{"formula": "splitting of surface-bound MoI into adsorbed molybdenum and iodine atoms on Si-terminated Mo5Si3(110)", "xc": "RPBE//rev-vdW-DF2", "activation barrier relative to the adsorbed reactant [eV]": 1.29}
{"formula": "the reaction CH2CCHC(CH2)O* → CH2C(O)CHCCH* + H* on Al/Ru-terminated RuAl(110)", "xc": "rev-vdW-DF2", "remark": "this method missed its lab check", "activation barrier relative to the adsorbed reactant [eV]": 0.19}